First-principles data

Task: estimate the r2SCAN meta-GGA result for alpha-germanium nitride.
Answer: root-mean-square displacement of Ge along one axis at 298 K 0.055 Å and root-mean-square displacement of N along one axis at 298 K 0.071 Å